Simulation summary

1. BaTbIO6 (P312): DFT (r2SCAN) mh (∥ ab) 3.8 mₑ, hole mass parallel to the c-axis 4.8 mₑ
2. FrSnSb (P6₃mc): r2SCAN+rVV10 mh (∥ ab) 0.40 mₑ, hole mass parallel to the c-axis 0.11 mₑ